Within DFT (PBEsol), Ba2Pb2Hf3ZrO12 (space group P-4m2) (remark: doubtful: the cell and its end members may not have kept one structure) is found to have a ΔH_mix relative to BaPbHf2O6 (Fm-3m) and BaPbZr2O6 (Fm-3m) of -0.037 meV/atom.